Computed values

| compound | symmetry | system | theory | magnetic moment per atom [μB/atom] |
|---|---|---|---|---|
| zinc-blende NiN | - | keeping the MnN lattice | DFT-HSE06 | 0.00 |
| F6 Hg1 Rh1 | R-3 | - | DFT-HSE06 | 0.12 |